SiMe3(OMe) adsorbed on β-Si3N4(0001) with 6.0 NH2 and 6.0 NH per nm², coverage 0.67 per nm², intact; CCSD(T)-corrected RPA+rSE//r²SCAN+rVV10 (remark: not checked against measurements); binding energy to the surface (negative if bound) -0.42 eV
CH3CHCH2 on the Co/Si-terminated (100) surface of CoSi; r²SCAN+rVV10//rev-vdW-DF2 (remark: the same calculation in rev-vdW-DF2 missed its lab check; the slab's lower magnetic state isn't used); ΔE_ads (negative for stable adsorption) -1.47 eV; formation energy relative to CH4(g) and H2(g) 1.70 eV
AlCl3 adsorbed on dried amorphous SiO2, with strained, exposed Si and 1.4 free OH per nm², coverage 0.69 per nm², intact; RPA+rSE@PBEsol//r²SCAN+rVV10 (remark: not checked against measurements; one small patch, and a learned potential made the glass; counts from the monomer, though the vapour can be largely dimers; the surface is metastable, as it has a lower form; at best metastable, as a reacted form is lower in r2SCAN+rVV10); binding energy to the surface (negative if bound) -1.49 eV
N2O adsorbed on bare α-Al2O3(0001), coverage 0.73 per nm², intact; HSE06-D3//r²SCAN+rVV10; binding energy to the surface (negative if bound) -0.71 eV
CoCl2 on Si-terminated CoSi2(111); rev-vdW-DF2 (remark: this method missed its lab check); ΔE_ads (negative for stable adsorption) -3.55 eV; formation energy (reference species: Co(s), HCl(g), H2(g)) -2.06 eV
MoO2Cl2 on chlorinated rutile TiO2(110) (2.6 terminal Cl and 2.6 bridging Cl per nm²), molecularly adsorbed at 0.87 per nm²; r²SCAN+rVV10 (remark: not checked against measurements; depends on the slab's thickness); binding energy to the surface (negative if bound) -1.37 eV
BuPO3H2 adsorbed on Mo(110), with half a layer of O in threefold hollows (2×1), coverage 0.55 per nm², intact; vdW-DF2 (remark: not checked against measurements; at best metastable, as a reacted form is lower in r2SCAN+rVV10); binding energy to the surface (negative if bound) -1.74 eV
SiMe3Cl adsorbed on bare bixbyite In2O3(111), molecularly adsorbed at 0.56 per nm²; RPBE-D3//r²SCAN+rVV10 (remark: not checked against measurements; at best metastable, as a reacted form is lower in r2SCAN+rVV10); binding energy to the surface (negative if bound) -0.83 eV
C2H2 adsorbate on a bare silicon (100) substrate, p(2×2) buckled-dimer surface, molecularly adsorbed at 0.85 per nm²; RPBE-D3//r²SCAN+rVV10 (remark: the same calculation in r2SCAN+rVV10 missed its lab check); binding energy to the surface (negative if bound) -2.53 eV
CpH adsorbed on bare Cu(111), coverage 1.14 per nm², intact; rev-vdW-DF2 (remark: the same calculation in r2SCAN+rVV10 missed its lab check); binding energy to the surface (negative if bound) -0.62 eV
I(ads) on RhAl(110), Al/Rh-terminated; RPBE//rev-vdW-DF2 (remark: the same calculation in rev-vdW-DF2 missed its lab check); ΔE_ads (negative for stable adsorption) -2.54 eV; formation energy relative to HI(g) and H2(g) -1.50 eV
AlMe2Cl adsorbed on bare amorphous HfO2, molecularly adsorbed at 0.84 per nm²; r²SCAN+rVV10 (remark: not checked against measurements; one small patch, and a learned potential made the glass; counts from the monomer, though the vapour can be largely dimers); binding energy to the surface (negative if bound) -3.27 eV